compound  space group  method  average volume per atom [Å³ per atom]
orthorhombic hafnium titanate  Pmn21  PET-MAD-S 1.6 (machine-learned potential)  11.5